Q: What does harmonic transition-state theory on RPBE//rev-vdW-DF2 give for the reaction Rh(acac)(cod)* → Rh(cyclo[CCH2CH2CHCHCH2CH2CH])(acac)* + H* on Rh(211) (acac: acetylacetonate, cod: 1,5-cyclooctadiene) (remark: an adsorbate's ring lies on the surface, and has nearly left its metal)?
A: The log10 of the reverse reaction rate per site in s⁻¹ at unit coverages and 300 °C is 7.3.

Q: What does harmonic transition-state theory on RPBE//rev-vdW-DF2 give for the reaction W(C6H6)2* + O* → W(cyclo[CCHCHCHCHCH])(C6H6)* + OH* on W(110) (remark: an adsorbate's ring lies on the surface, and has nearly left its metal)?
A: The log10 of the reverse reaction rate per site in s⁻¹ at unit coverages and 300 °C is -19.0.